With DFT-r2SCAN, we obtain for O at infinite dilution in TiMoC2 (R-3m) a solution energy of O on the C site of -4.07 eV, a solution energy of O on the C site at saturation of 0.15 eV and an O_C defect relaxation volume ΔV_rel of 2.8 Å^3.

With DFT-r2SCAN, we obtain for a dilute O solute in ZrNbC2 (R-3m) a solution energy of O on the C site of -3.88 eV, a solution energy of O on the C site at saturation of 0.77 eV and an O_C defect relaxation volume ΔV_rel of 0.6 Å^3.